When a Ga atom (bonded to 5 O; 3.92 Å from the defect) at an O vacancy holding one H (charge -1; as H on metal; the missing O was bonded to 2 Ga and 1 Zn; nearest metals Ga at 1.2 Å, Ga at 1.8 Å, Zn at 2.5 Å, Ga at 3.3 Å and Ga at 3.3 Å) in amorphous Ga-Zn oxide (Ga:Zn = 5:1) is calculated with HSE06 on r²SCAN geometries (remark: such values missed their lab check; a learned potential made the glass; metals trap two of the electrons, and in HSE06 such forms are almost never as stable as charge +1; the sign means little, as η is near 1), the quadrupole coupling C_Q of ⁷¹Ga is 9.5 MHz. When a Ti substitutional on Si (TiSi) in 4H-SiC (4H polytype, quasi-cubic Si site, charge q = 0, defect density 1 × 10²⁰ cm⁻³) is calculated with HSE06 (partly with r²SCAN force constants) + T-matrix and Boltzmann transport (remark: the same calculation in r2SCAN missed its lab check; from a small supercell, whose images affect the defect strongly), the lattice thermal conductivity at 300 K (perpendicular to c) is 266 W/(m K) and the lattice thermal conductivity at 300 K (along c) is 225 W/(m K).